{"compound": "uncovered W(110) vs. NH2/NH-terminated amorphous Si3N4 (4.3 and 4.3 per nm² respectively)", "system": "initial uptake of tetrakis(ethylmethylamido)hafnium after the inhibitor 3-hexyne (100 Pa; a layer with a one-molecule gap in each cell wherever it stays), 10 Pa precursor partial pressure", "method": "transition-state theory on rev-vdW-DF2//r2SCAN+rVV10 (no better than guessing on published processes)", "remark": "this method missed its lab check on sticking probabilities; first steps on ideal surfaces, not a film's selectivity; one patch of a glass that a learned potential made; the slab has a lower form; this approach missed its lab check on selectivity; uptake on W(110) is rough", "log10 of the uptake rate on W(110) over that on Si3N4 (150 °C)": -7.2, "log10 of the uptake rate on W(110) over that on Si3N4 (250 °C)": -6.2, "log10 of the uptake rate on W(110) over that on Si3N4 (350 °C)": -5.6}